DFT results

r2SCAN+rVV10 run on H-terminated Si(001)-(2×1) under −3.0% biaxial strain, reaction SiH2(g) + H* → SiH3* (insertion in a surface bond) at a surface Si atom, 2.22 nm² cell (remark: not checked against measurements; a structure isn't fully relaxed) finished: adsorption energy prior to reaction, negative for binding = -1.19 eV, energy of the product relative to the separated reactants = -2.98 eV
HSE06-D3(BJ)//r2SCAN+rVV10 run on α-cristobalite SiO2(101) terminated by 4.9 non-geminal single silanol groups per nm², reaction O-SiMe3* + InMe3 → O-InMe2* + SiMe4 (inhibitor's displacement; following O-H* + SiMe3(NMe2) → O-SiMe3* + HNMe2; the grafted Si is bonded to one O of the surface), 1.63 nm² cell (remark: not checked against measurements) finished: adsorption energy prior to reaction, negative for binding = -0.99 eV, reaction energy from separated reactants to separated products = -0.16 eV, energy of the adsorbed products relative to the separated reactants, before desorption = -0.71 eV, E_des (product) = 0.55 eV